First-principles data

r²SCAN gives an O atom (bonded to 4 In; 3.06 Å from the defect) at an O vacancy holding one H (charge -1; as H on metal; the missing O was bonded to 4 In; nearest metals In at 1.9 Å, In at 2.0 Å, In at 2.3 Å, In at 2.9 Å and Zn at 3.7 Å) in a-In-Zn-O (cation ratio In:Zn = 5:1) (remark: such values missed their lab check; a learned potential made the glass; it may ionize in a larger cell; metals trap two of the electrons, and in HSE06 such forms are almost never as stable as charge +1) a ¹⁷O NMR quadrupolar coupling parameter C_Q of 2.39 MHz and an asymmetry parameter of the nuclear quadrupole interaction of 0.30.